Computed values

| Formula | Symmetry | System | Method | Remark | Result |
|---|---|---|---|---|---|
| Cd3Ga2SnO8 | Cm, #8 | - | GGA-PBE | doubtful | directional harmonic mean hole mass ⟨1/mh*⟩⁻¹ 1.567 m_0 |
| PbSnO2S | P4/mmm, #123 | pressure: 3 GPa | TPSS | - | electronic density of states near the Fermi level (within about 0.2 eV) 0.027 states/eV per atom |
| K2TaNbO6 | P4mm, #99 | biaxial ε∥ = -1%, (001) plane | r²SCAN | doubtful | electron effective mass 0.44 m_0 |
| InAlO3 | R3m | -3% biaxial strain in the (11-20) plane, other dimensions held | MACE-MPA-0 (machine-learned potential) | - | ΔE vs. the undeformed cell 27.69 meV/atom; average in-plane stress (σxx + σyy)/2 (tensile > 0) -14.09 GPa |